Simulation summary

| Crystal | Space group | Theory | Bulk modulus [GPa] |
|---|---|---|---|
| orthorhombic AgBiCa | Pnma | r2SCAN+rVV10 | 52 |